Simulation summary

At the DFT-HSE06 level, scandium substituting for calcium (Sc_Ca) (site 2 of 2) in Ca₃As₂P (space group P6̄2m) (on 1 of 18 sublattice sites) shows a substitutional energy of 0.12 eV.